Calculated properties

ωB97X-D3(BJ) run on gaseous CO(OH)2, name: carbonic acid finished: q_Hirshfeld per OH group = 0.04 e, C Hirshfeld charge = 0.25 e, Hirshfeld charge of the O atom with no attached H = -0.32 e